Calculated properties

crystal, space group, system, method, remark, result
LaCoAs2, P4/nmm, -, GGA-PBEsol, -, density of states within about 0.4 eV of the Fermi level 0.665 states/eV per atom; spin polarisation near the Fermi level 11.85 %; largest spin moment on one atom 0.342 μB
HfSnPtS6, P312, -, EV93, doubtful, hole mass (harmonic mean over directions) 1.216 m_e
cubic Laves phase NbCo2, -, "substitutional Be on the Co site, 1 in 16", GGA-PBEsol, -, substitution energy -0.5 eV
ordered In2SSe1.5Te0.5, Pm, "2D sheet, 2 layers", rVV10, doubtful, work function 5.9 eV
NiSiSe, Pca2_1, -, BEEF-vdW, doubtful: it includes the strain energy of another functional's geometry, formation energy -0.2 eV per atom
Sr2Ni9Ga, Cmmm, "substitutional Cd on the Ga site, 1 in 4", vdW-DF2, -, density of states within about 0.4 eV of the Fermi level 1.272 states/eV per atom; spin polarisation near the Fermi level -15.45 %; net spin moment of the cell 5.439 μB; largest spin moment on one atom 0.287 μB
Ga3Al2BAs6, C2, "Si substituting for B, 25% Si", WC, -, calculated widest gap near the Fermi level 0.889 eV; calculated gap between filled and empty levels 0.000 eV
Zr3Co8In, P3m1, "substitutional Hf on the Zr site (next to 12 Co and 4 Zr), 16.7% Hf", GGA-PBEsol, -, lattice constant a 4.806 Å; lattice constant c 7.886 Å; mean distance from the doped site to its 16 nearest neighbours 2.853 Å; change in volume per atom -0.173 %
SrIrCuZn, R3m, "(11-20) surface, 10.7 Å film", HSE, -, calculated band gap 0.0 eV
TaW3Se6Te2, P-6m2, "substitutional Nb on the W site (next to 3 Se and 3 Te), 1 in 9", r²SCAN, -, density of states within about 0.4 eV of the Fermi level 0.334 states/eV per atom
In4Bi3, R-3, "neutral C interstitial, 28-atom cell", HSEsol, -, density of states within about 0.4 eV of the Fermi level 0.399 states/eV per atom
Sc2Al, P6_3/mmc, "substitutional Ga on the Al site, 1 in 12", MACE-MPA-0 (machine-learned potential), -, substitution energy -0.4 eV
CaH2O2, P-3m1, "neutral Li interstitial, 70-atom cell", r²SCAN, -, calculated widest gap near the Fermi level 4.799 eV; calculated gap between filled and empty levels 0.000 eV
Ti3Se2, I4/mmm, "substitutional Cl on the Se site, 1 in 10", DFT-LDA, -, density of states within about 0.4 eV of the Fermi level 0.643 states/eV per atom
sodium peroxide (NaO), P6_3/mmc, "(11-20)-oriented surface, 5.5 Å film", HISS, -, ionization potential 4.8 eV
CaMgScIn, F-43m, "Ag substituting for Mg, 1 in 8", r²SCAN, -, density of states within about 0.4 eV of the Fermi level 0.565 states/eV per atom
Y2CI2, P-3m1, "sheet, 1 layer", HSE12s+SOC, -, calculated smallest direct gap 1.588 eV; hole mass (harmonic mean over directions) 0.283 m_e
WMo2Ru5, Fmm2, -, r2SCAN+SOC, -, density of states within about 0.4 eV of the Fermi level 0.798 states/eV per atom
CaAg2SiSe4, I222, -, r2SCAN+D3(BJ), -, formation energy -0.8 eV per atom
AuSnInSe3, Cmcm, -, HSE, -, calculated smallest direct gap 1.085 eV
La4PoTe3, Pm-3m, "neutral La vacancy (next to 6 Te), 32-atom cell", HSEsol, -, density of states within about 0.4 eV of the Fermi level 0.530 states/eV per atom
Ir2AuZn3, P4/mmm, "(110) surface, 6.5 Å film", r²SCAN, -, density of states within about 0.2 eV of the Fermi level 0.517 states/eV per atom
GaAl2N3, Cc, "(010)-oriented surface, 9.4 Å film", HSE, -, electron affinity 2.8 eV
BaSr2O3, Immm, -, HSE, -, formation energy -2.7 eV per atom